Computed values

## TaAs2 (100) (C2/m), 8.1 Å thick film
DFT (PBEsol) results
WF: 4.7 eV

## SiGe (Cm), neutral Ge-on-Si antisite (site 4 of 5), 30-atom cell
DFT (PBE) results
mean outward relaxation of the nearest neighbours around the defect: 0.044 Å
maximum atomic displacement in the host lattice: 0.045 Å